According to r2SCAN+rVV10, the reaction Hf(NEtMe)4 → C12H31HfN4* + H* (by C-H scission; Hf(NEtMe)4 = tetrakis(ethylmethylamido)hafnium) at a full inhibitor layer of (dimethylamino)trimethylsilane (bound by SiMe3(NMe2) → SiC5H14N* + ½ H2; 2.0 per nm²) on clean (110) surface of tungsten (lateral cell area: 1.48 nm²) (remark: the inhibitors move aside, over an unknown barrier) has a Bader charge of the reacting W atom at the transition state of 0.26 e, a Bader charge of the reacting C atom at the transition state of -0.25 e and a Bader charge of the reacting H atom at the transition state of -0.15 e.